Computed values

crystal  space group  case  theory  remark  formation energy [eV]
La4Cu3S4O4  Fmm2  neutral missing oxygen atom (site 2 of 2), 30-atom cell, from the pure elements  hybrid DFT (HSE06)  doubtful: it includes the strain energy of another functional's geometry  2.07
Co3Pt13  Amm2  neutral missing platinum atom (site 2 of 7), 32-atom cell, Co-rich  DFT (PBEsol)  -  1.11
ScCoCuSn  F-43m  neutral Co vacancy, 32-atom cell, from the pure elements  AM05  doubtful: it includes the strain energy of another functional's geometry  0.09
InGa3Se3S  R3m  neutral missing gallium atom (next to 1 In and 3 Se), 32-atom cell, from the pure elements  r2SCAN+rVV10  -  2.63
Al7P3As4  R3m  neutral missing aluminum atom (site 1 of 7), 56-atom cell, from the pure elements  hybrid DFT (HSE06)  doubtful: it includes the strain energy of another functional's geometry  4.83
MgLaScIn  F-43m  neutral O interstitial, 32-atom cell, from the pure elements  DFT (r2SCAN)  -  -4.83
Ba2Sr3InGa5  P-6m2  neutral missing barium atom, 33-atom cell, from the pure elements  DFT (r2SCAN)  -  1.33
LiMgFeO3  C2  neutral missing magnesium atom, 36-atom cell, from the pure elements  r2SCAN+rVV10  -  6.10
TaCu2Al  P4mm  neutral Al-on-Ta antisite, 32-atom cell, from the pure elements  r2SCAN+SOC  -  0.07
Bi3SbSTe5  Cm  neutral missing tellurium atom (site 5 of 5), 30-atom cell, from the pure elements  SevenNet-0+D3(BJ) (machine-learned potential)  -  1.23
Ta5WAl2C4  P-3m1  neutral Ta vacancy (site 3 of 3), 48-atom cell, from the pure elements  r2SCAN+SOC  -  4.54
Rb3TaS2Se2  Fmm2  neutral xenon interstitial, 32-atom cell, from the pure elements  hybrid DFT (HSE06)  doubtful: it includes the strain energy of another functional's geometry  1.99
MgRh3Zn2O8  R-3m  neutral Rh vacancy, 28-atom cell, from the pure elements  DFT (PBEsol)  -  3.04
SnSiGe2  Pm  neutral Ge vacancy (next to 2 Si and 2 Sn), 32-atom cell, from the pure elements  MACE-MPA-0 (machine-learned potential)  -  1.40
RhCo3Sb12  R-3  neutral antisite rhodium on the cobalt sublattice, 32-atom cell, from the pure elements  DFT (r2SCAN)  -  -1.10
Au3Ag3Al2  P-62m  neutral oxygen interstitial, 24-atom cell, from the pure elements  r2SCAN+D4  -  -1.80